First-principles data

Formula; Case; Functional; Remark; Mean Z*aa(K) [e]; Mean Born effective charge Z*bb of K [e]; Mean K Born charge Z* parallel to the c axis [e]; Mean Z*aa(Na) [e]; Mean Born effective charge Z*bb of Na [e]; Mean Na Born charge Z* parallel to the c axis [e]
perovskite cell of 8 KTaO3 units with 4 of its potassium atoms replaced by sodium; stress-free Pmm2 phase, one quasi-random configuration, a ≤ b ≤ c in the pseudocubic frame; PBEsol on r²SCAN+rVV10 geometries; "not checked against measurements; functionals give different space groups"; 1.12; 1.15; 1.14; 1.14; 1.12; 1.14